rutile VO2 (space group P42/mnm) by WC -> density of states within about 0.4 eV of the Fermi level 0.532 states/eV per atom, spin polarisation near the Fermi level 85.86 %, largest spin moment on one atom 1.019 μB
B2 MnNi (space group Pm-3m) by r2SCAN+rVV10 -> density of states within about 0.4 eV of the Fermi level 0.496 states/eV per atom, spin polarisation near the Fermi level -37.63 %, largest spin moment on one atom 3.840 μB
Cu3Hf5 (space group P4/mmm) by r2SCAN+SOC -> density of states within about 0.4 eV of the Fermi level 0.745 states/eV per atom
Ge7Ni12Pd2 (space group P-6), neutral palladium vacancy defect (Vac_Pd) (site 1 of 2), supercell of 42 atoms by PBEsol -> density of states within about 0.4 eV of the Fermi level 0.503 states/eV per atom
Al3Cu4GaY2 (space group C222), substitutional germanium on the aluminum site (Ge_Al) (4-fold site), 1 in every 9 substituted by HSE12s -> density of states within about 0.4 eV of the Fermi level 0.400 states/eV per atom
Ca3Ga3PtSn2 (space group P31m), substitutional bismuth on the tin site (Bi_Sn), 1 in every 6 substituted by r2SCAN+D3(BJ)-ATM -> density of states within about 0.4 eV of the Fermi level 0.287 states/eV per atom
Al3CuHf3Ir2 (space group P31m), substitutional gold on the iridium site (Au_Ir), 1 in every 6 substituted by HSE06 -> density of states within about 0.4 eV of the Fermi level 0.186 states/eV per atom
Mg2VO4 (space group Fd-3m) by PBEsol -> density of states within about 0.4 eV of the Fermi level 0.370 states/eV per atom, spin polarisation near the Fermi level 99.85 %, shear modulus (Hill average) 76.36 GPa, Young's modulus (Hill average) 198.1 GPa, elastic constant C11 244.4 GPa, elastic constant C12 122.3 GPa